Compound	Space group	System	Theory	Remark	Result
TeAsI	P2₁/m	neutral arsenic on the iodine site (AsI), supercell size: 24 atoms, reference: pure elements	r²SCAN+rVV10	doubtful: it includes the strain energy of another functional's geometry	formation energy E_f 2.18 eV
Ge₂Si	P-3m1	neutral germanium vacancy (VGe) (next to 3 Ge and 1 Si), 24-atom simulation cell	hybrid DFT (HSE06)	doubtful	total magnetic moment per cell 0.500 μ_B; maximum local spin moment 0.164 μ_B
Ru₂GeSi	Fm-3m	(110) surface plane, film 4.2 angstroms in thickness	HSEsol	-	WF 4.82 eV
BaMg₂AuAg	I4mm	(100) surface plane, film 4.5 angstroms in thickness	r²SCAN+SOC	-	surface energy 0.72 J m-2